Calculated properties

| Formula | Space group | Functional | ΔE<sub>mix</sub> vs. Cm InGaS<sub>2</sub>Se and Cm AlGaS<sub>2</sub>Se [meV per atom] |
|---|---|---|---|
| AlGa2InS4Se2 | #1 | vdW-DF2 | -0.723 |